Relaxed structures from a DFT study of these cases:
- the reaction Pd* + Cl* + HNMe2(g) → Pd(NMe2)* + HCl(g) at a top Pd atom (originally bonded to 4 Cl) on α-PdCl2(110)
- the reaction Pd(NMe2)* + Cl* → Pd vacancy + PdCl(NMe2)(g) at a top Pd atom (originally bonded to 4 Cl) on α-PdCl2(110)
- the reaction Pd* + 2 Cl* → Pd vacancy + PdCl2(g) at a top Pd atom (originally bonded to 4 Cl) on α-PdCl2(110)
- the reaction Pd* + 2 Cl* + HNMe2(g) → Pd vacancy + PdCl(NMe2)(g) + HCl(g) at a top Pd atom (originally bonded to 4 Cl) on α-PdCl2(110)
- the vacancy left by removing a top Pd atom (originally bonded to 4 Cl) and 2 Cl on α-PdCl2(110)
- the etch reaction PdCl2(s) + HNMe2(g) → PdCl(NMe2)(g) + HCl(g) of bulk PdCl2 (Pnnm)
- a top Pd atom (originally bonded to 4 Cl) carrying 1 NMe2 (the surface has 1 Cl fewer) on α-PdCl2(110)

They can include metastable forms and reference structures, such as a clean host or a free molecule. Learned potentials proposed many of the starting structures, and made any amorphous part.

A slab (C2Cl47H6NPd24), relaxed in r2SCAN+rVV10 with the first 20 atoms held:
80
Lattice="13.2985 0 0 6.4494 11.6299 0 0 0 30" pbc="T T F"
Cl 9.604 1.729 6
Cl 7.892 4.637 6
Cl 6.179 7.544 6
Cl 17.766 10.452 6
Cl 6.134 1.641 6.928
Cl 4.422 4.548 6.93
Cl 16.008 7.456 6.928
Cl 14.296 10.364 6.93
Pd 11.44 0.853 7.105
Pd 3.921 2.296 7.088
Pd 9.727 3.76 7.105
Pd 15.507 5.203 7.088
Pd 8.015 6.668 7.105
Pd 13.795 8.111 7.088
Pd 6.303 9.575 7.104
Pd 12.083 11.018 7.088
Cl 3.413 0.039 7.16
Cl 1.701 2.946 7.162
Cl 13.287 5.854 7.16
Cl 11.575 8.761 7.162
Cl 11.593 2.898 8.168
Cl 9.891 5.814 8.152
Cl 8.179 8.722 8.152
Cl 6.454 11.624 8.168
Cl 5.132 6.908 9.449
Cl 8.504 1.088 9.481
Cl 6.828 4.025 9.451
Cl 16.673 9.797 9.482
Cl 5.094 1.032 10.397
Cl 14.971 6.843 10.397
Cl 13.257 9.753 10.441
Pd 8.66 3.14 10.545
Cl 3.393 3.944 10.539
Pd 6.984 6.058 10.544
Pd 5.246 8.939 10.545
Pd 10.353 0.21 10.562
Pd 2.89 1.688 10.642
Pd 14.475 4.598 10.642
Pd 12.757 7.498 10.588
Pd 11.043 10.409 10.588
Cl 12.256 5.243 10.73
Cl 8.828 11.065 10.73
Cl 10.545 8.156 10.762
Cl 13.981 2.347 10.876
Cl 8.835 5.183 11.632
Cl 7.119 8.102 11.631
Cl 10.477 2.252 11.655
Cl 18.647 10.958 11.656
Cl 5.868 3.432 12.863
Cl 4.148 6.359 12.86
Cl 7.48 0.467 12.972
Cl 15.631 9.203 12.975
H 12.653 1.564 13.118
Cl 4.189 0.467 13.925
Cl 14.038 6.325 13.925
Pd 5.907 5.425 14.036
Cl 12.262 9.167 13.996
Pd 7.538 2.469 14.126
Pd 11.815 6.903 14.13
Pd 17.413 8.285 14.125
Pd 10.066 9.873 14.131
C 12.469 1.456 14.182
Pd 15.611 11.14 14.222
Cl 11.45 4.613 14.35
H 12.412 0.395 14.439
Pd 2.041 1.324 14.42
H 11.513 1.922 14.438
Pd 13.746 4.031 14.42
Cl 9.588 7.592 14.361
Cl 7.886 10.665 14.35
Cl 2.724 3.55 14.599
N 13.547 2.091 14.924
Cl 7.644 4.489 15.249
Cl 5.934 7.4 15.245
Cl 9.091 1.44 15.51
Cl 17.263 10.14 15.51
C 13.341 1.97 16.371
H 13.296 0.91 16.645
H 12.391 2.444 16.644
H 14.156 2.451 16.908

A molecule (C2ClH6NPd, net moment 2 μB), relaxed in r2SCAN+rVV10:
11
C2ClH6NPd
Pd 1.596 1.296 0.181
Cl 3.33 2.709 0.378
N 0.101 0.081 0.011
C -0.261 -0.543 -1.233
C -0.744 -0.274 1.119
H 0.417 -0.234 -2.027
H -1.287 -0.273 -1.518
H -0.225 -1.637 -1.143
H -0.418 0.232 2.026
H -0.721 -1.358 1.292
H -1.787 0.001 0.916

A molecule (C2ClH6NPd), relaxed in r2SCAN+rVV10:
11
C2ClH6NPd
Pd 0.765 1.745 -0.837
Cl -1.011 3.03 -1.127
N 0.628 0.024 -0.104
C -0.11 -0.939 -0.897
C 0.224 -0.032 1.287
H 0.145 -0.844 -1.949
H -1.194 -0.833 -0.763
H 0.172 -1.944 -0.561
H 0.729 0.739 1.864
H 0.516 -1.011 1.687
H -0.863 0.065 1.401
